Computed values

ordered PbS₀.₅Se₀.₅ (P2/m, no. 10), +1% equibiaxial strain in (010) | GGA-PBEsol | a: 7.423 Å | unit-cell parameter b: 4.213 Å | c-axis lattice parameter: 10.50 Å | mass per unit volume: 7.972 g/cm³ | mean distance to the closest neighbouring atom: 2.989 Å | minimum first-shell coordination distance d_min of Se: 3.029 Å
FeCo₂NiB₄ (Pm, no. 6) | DFT-LDA | a: 3.870 Å | unit-cell parameter b: 3.029 Å | c-axis lattice parameter: 5.056 Å | mass per unit volume: 7.725 g/cm³ | mean distance to the closest neighbouring atom: 1.932 Å | β (conventional cell): 90.99 deg